Calculated properties

Formula, Functional, Interface energy E_int [J/m2]
AuPb₃ on 3C-SiC(110), DFT (r2SCAN), 2.26
NbO on diamond(001), DFT (r2SCAN), 1.99